Simulation summary

SnZnSeTe in Pm by r2SCAN meta-GGA => average volume per atom 31 A^3/atom
Nb2PtNi in I4/mmm by r2SCAN meta-GGA => density of electronic states g(E) within roughly 0.2 eV on either side of the Fermi level 0.711 states/eV per atom, average Fermi velocity 5.124 10⁵ m/s, Drude plasma energy ħω_p averaged over directions 6.395 eV, free-carrier plasma energy in the ab plane 6.512 eV, bare c-axis plasma frequency ωp,c 6.155 eV, direction-averaged ρλ 7.661 10⁻¹⁶ Ω m²
SiGe9 in I-4m2, -0.8% uniaxial strain along [110] by DFT-LDA => energy difference ΔE with respect to the unstrained lattice 0.466 meV atom⁻¹, stress along the uniaxial loading direction (positive for tension) -0.862 GPa
LaCu2HgSi in I4mm by DFT (PBEsol) => formation energy -0.4 eV per atom